Computed values

Formula	System	Theory	Remark	Result
N on O's site in amorphous InGaZnO4 of low density (5.24 g/cm³)	at an O site originally bonded to Ga at 1.86 Å, Ga at 1.90 Å, Zn at 2.03 Å, Zn at 2.27 Å	DFT (r2SCAN)	a learned potential made the glass; not checked against measurements, and a related check on crystals missed; a single hole may be bound too weakly; one site in one model; includes a lasting rearrangement of the glass; the holes would rather be in the valence band	effective correlation energy U 0.46 eV
gallium dangling bond back-bonded to three arsenic atoms near the interface of HfO2 with the (110) surface of GaAs	0.9 Å into GaAs from interface 1 (top (110) face of GaAs, in contact with HfO2)	hybrid DFT (HSE06)	one site in one model; this method failed its lab check on Si and SiC	effective correlation energy U (charge 0) 0.05 eV